First-principles data

Crystal	Symmetry	Functional	Remark	Result
monoclinic Rb2YScSe4	P2/m, No. 10	DFT-PBEsol	-	orientationally averaged effective hole mass (harmonic average) 0.389 m0; arithmetic mean of the Voigt and Reuss shear moduli 25.21 GPa; Young's modulus E in the Hill approximation 62.79 GPa; isotropic Poisson ratio (VRH) 0.245; isotropic aggregate VP 4.038 km/s
La4Ni3PtBi4	P-43m	DFT-PBEsol	doubtful: the gap is so narrow that the bands may be inverted	orientationally averaged effective hole mass (harmonic average) 0.113 m0
CaBiPO6	P312	DFT-PBEsol	doubtful	orientationally averaged effective hole mass (harmonic average) 3.910 m0
monoclinic LuHTeSe	Pm, No. 6	DFT-r2SCAN	-	orientationally averaged effective hole mass (harmonic average) 0.344 m0
rhombohedral Ba2NI	R-3m, No. 166	DFT-PBEsol	-	orientationally averaged effective hole mass (harmonic average) 1.303 m0; arithmetic mean of the Voigt and Reuss shear moduli 17.96 GPa; Young's modulus E in the Hill approximation 46.94 GPa; second-order elastic constant C11 60.92 GPa; second-order elastic constant C12 28.91 GPa
cubic LiTiPdTl	F-43m, No. 216	BEEF-vdW	-	orientationally averaged effective hole mass (harmonic average) 1.032 m0; arithmetic mean of the Voigt and Reuss shear moduli 36.65 GPa; Young's modulus E in the Hill approximation 97.14 GPa; second-order elastic constant C11 114.0 GPa; second-order elastic constant C12 81.99 GPa
rhombohedral LaH2Br	R-3m, No. 166	r2SCAN+rVV10	-	orientationally averaged effective hole mass (harmonic average) 0.566 m0
Al5P3As2	Imm2	DFT-PBEsol	-	orientationally averaged effective hole mass (harmonic average) 0.408 m0; arithmetic mean of the Voigt and Reuss shear moduli 43.20 GPa; Young's modulus E in the Hill approximation 110.0 GPa; isotropic Poisson ratio (VRH) 0.273; HV (empirical estimate) 6.523 GPa
monoclinic Cs2RbKCl2F2	P2/m, No. 10	r2SCAN+D3(BJ)	doubtful	orientationally averaged effective hole mass (harmonic average) 4.581 m0
trigonal KCdBiCl6	P312, No. 149	DFT-r2SCAN	doubtful	orientationally averaged effective hole mass (harmonic average) 5.794 m0
orthorhombic ordered ZnSe0.2Te0.8	Imm2, No. 44	DFT-r2SCAN	-	orientationally averaged effective hole mass (harmonic average) 0.253 m0
orthorhombic CsLi2P	Pmmn, No. 59	DFT-PBEsol	doubtful	orientationally averaged effective hole mass (harmonic average) 0.525 m0